Calculated properties

r2SCAN run on orthorhombic KAlOS (0 1 0) surface in Cmce finished: ionisation energy = 4.11 eV
r2SCAN run on K2CuBi in Cmcm, (100) surface finished: ionisation energy = 1.88 eV